DFT results

the gas-phase dissociation Mg(OH)(OiPr) → Mg(OH) + OiPr was studied in ωB97M-V//ωB97X-D3(BJ) (remark: not checked against measurements), where its bond dissociation energy at 0 K equals 4.13 eV. the gas-phase dissociation RhCp(C2Me2)(CO) → Rh(C2Me2)(CO) + Cp (C2Me2: 2-butyne) was studied in r2SCAN-D4//ωB97X-D3(BJ) (remark: not checked against measurements), where its bond dissociation energy at 0 K equals 3.31 eV. Within r2SCAN-D4//ωB97X-D3(BJ), the gas-phase dissociation CCl3I → CCl3 + I (remark: not checked against measurements) is found to have a bond dissociation energy at 0 K of 1.41 eV. Within CCSD(T)//ωB97X-D3(BJ), the MoH2Cl3 + Cl channel of gas-phase MoH2Cl4 dissociation (remark: not checked against measurements; some of this molecule's thresholds have a large triples correction; the neutral has a lower form) is found to have a bond dissociation energy at 0 K of 1.94 eV. Within PBE0-D3(BJ)//ωB97X-D3(BJ), the Te(OH) + O channel of gas-phase TeO(OH) dissociation (remark: not checked against measurements) is found to have a bond dissociation energy at 0 K of 3.77 eV. the O2CH + H channel of gas-phase HCOOH dissociation (parent molecule: formic acid) was studied in r2SCAN-D4//ωB97X-D3(BJ) (remark: not checked against measurements), where its bond dissociation energy at 0 K equals 4.38 eV. the gas-phase dissociation Mg(OH)(OiPr) → Mg(OiPr) + OH was studied in B2GP-PLYP-D3(BJ)//ωB97X-D3(BJ) (remark: not checked against measurements), where its bond dissociation energy at 0 K equals 4.58 eV. the gas-phase dissociation ZrCp(NH2) → ZrCp + NH2 was studied in B2GP-PLYP-D3(BJ)//ωB97X-D3(BJ) (remark: not checked against measurements; a ground state's spin is unsure), where its bond dissociation energy at 0 K equals 4.53 eV. Within CCSD(T)//ωB97X-D3(BJ), the SnH(NH3) + H channel of gas-phase SnH2(NH3) dissociation (remark: not checked against measurements) is found to have a bond dissociation energy at 0 K of 2.76 eV. Within ωB97M-V//ωB97X-D3(BJ), the gas-phase dissociation Ti(OMe)4 → Ti(OMe)3 + OCH3 (remark: not checked against measurements) is found to have a bond dissociation energy at 0 K of 3.81 eV. the gas-phase dissociation SiCl2(NMe3) → SiCl(NMe3) + Cl was studied in ωB97M-V//ωB97X-D3(BJ) (remark: not checked against measurements), where its bond dissociation energy at 0 K equals 4.56 eV. the gas-phase dissociation Ta(NtBu)(NH2)3 → Ta(NH2)3 + NtBu was studied in B2GP-PLYP-D3(BJ)//ωB97X-D3(BJ) (remark: not checked against measurements), where its bond dissociation energy at 0 K equals 6.41 eV. the removal of C2H4 from gaseous LaCl3(C2H4) to leave LaCl3 was studied in CCSD(T)//ωB97X-D3(BJ) (remark: not checked against measurements), where its bond dissociation energy at 0 K equals 0.67 eV. Within CCSD(T)//ωB97X-D3(BJ), the removal of NCO from gaseous Si(NCO)3 to leave Si(NCO)2 (remark: not checked against measurements) is found to have a bond dissociation energy at 0 K of 3.24 eV. the gas-phase dissociation HfCpCl → HfCp + Cl was studied in r2SCAN-D4//ωB97X-D3(BJ) (remark: not checked against measurements; a ground state's spin is unsure), where its bond dissociation energy at 0 K equals 5.58 eV. Within PBE0-D3(BJ)//ωB97X-D3(BJ), the gas-phase dissociation GaMeBr → GaMe + Br (remark: not checked against measurements) is found to have a bond dissociation energy at 0 K of 2.49 eV.